Computed values

formula	symmetry	case	functional	remark	result
HfZrO4	#7	W_Hf, polar orthorhombic phase, Hf and Zr in alternate (001) planes, charge +1, spin 1/2, about C1 symmetry, nucleus: W with 7 O at 1.93 to 2.21 Å, part of the defect and with the most spin	r2SCAN on HSE06 geometries	transition-metal guests' couplings missed their lab check; the orbital term is left out, and may be large; the isotropic part lacks core polarization; in a test radical the isotropic part was over 25% off the all-electron value	b(¹⁸³W) (hyperfine tensor with A∥ = a + 2b) -30.0 MHz
Cd-substituted wurtzite ZnS (50% cation-site substitution)	-	relaxed lattice parameters and positions (zero stress), one Zn24Cd24S48 SQS, no configurational averaging	r2SCAN+rVV10	-	effective number of nearest neighbors of Zn 4.0; average bond length of Zn 2.344 angstrom; effective number of nearest neighbors of Cd 4.0; average bond length of Cd 2.519 angstrom; effective number of nearest neighbors of S 3.9; average bond length of S 2.415 angstrom